| Formula | System | Method | Remark | Binding energy of the Ni 2p3/2 photoemission line (zero at the Fermi level, calibrated using one measured line) [eV] |
|---|---|---|---|---|
| clean NiSi(010) slab (Miller indices referred to the Pnma cell with b shortest) | surface Ni atom (bonded to 4 Si, and to Cl of the adsorbate; 0.2 Å above the adsorbate-free surface's top heavy atom) beside intact adsorbed SiMe2Cl2, 0.89 nm⁻² coverage | r²SCAN ΔSCF on r²SCAN+rVV10 geometries | its lab check passed, but had no case like this; the thin slab distorts; the surface is metastable, as it has a lower form; its calibration, in a metal, may not carry over; at best metastable, as a reacted form is lower | 852.87 |